DFT results

r2SCAN run on Zr2RhPt5 (Pbam, #55) finished: R at λ = 450 nm = 59 %, R at λ = 550 nm = 54 %, R at λ = 633 nm = 55 %, R at λ = 650 nm = 56 %
r2SCAN+rVV10 run on PdBi2 (Fm-3m, #225) finished: R at λ = 450 nm = 70 %, R at λ = 550 nm = 64 %, R at λ = 633 nm = 63 %, R at λ = 650 nm = 63 %
r2SCAN run on Ti2NH (P3m1, #156) finished: number of electrons outside the atoms per formula unit = 0.04
r2SCAN run on Ca2RuAgN (P4/mmm) finished: mean net atomic charge of Ca from Bader analysis = 1.38 e, mean net atomic charge of Ru from Bader analysis = -0.27 e, mean net atomic charge of Ag from Bader analysis = -1.03 e, mean net atomic charge of N from Bader analysis = -1.46 e
r2SCAN+U shifted to the HSE06 gap run on PrFeGe2O7 (P21/c) finished: RI (long-wavelength limit) = 1.90, high-frequency relative permittivity = 3.61, n at 589 nm = 1.94, optical birefringence (λ → ∞) = 0.092, birefringence (λ = 589 nm) = 0.104, Abbe value = 30
r2SCAN run on NbFe2B4 (Immm, #71) finished: mean net atomic charge of Nb from Bader analysis = 1.49 e, mean net atomic charge of Fe from Bader analysis = 0.53 e, mean net atomic charge of B from Bader analysis = -0.64 e
r2SCAN run on Y3Ag4 (I4/mmm) finished: Y 4d PDOS at EF (states/eV/Y atom) = 0.69, Ag 4d PDOS at EF (states/eV/Ag atom) = 0.025
r2SCAN run on SrY4S5 (C2/m, #12) finished: Drude plasma frequency = 4.17 eV, rms Fermi velocity ⟨v_F²⟩^(1/2) = 6.26 ×10⁵ m/s, ρ0 × λ = 18.6 ×10⁻¹⁶ Ω m², plasma frequency along the direction where it is lowest = 3.16 eV, Drude plasma energy (maximum over directions) = 5.07 eV, electrical resistivity times electron mean free path (ρ·λ) for transport along the best axis = 13.9 ×10⁻¹⁶ Ω m²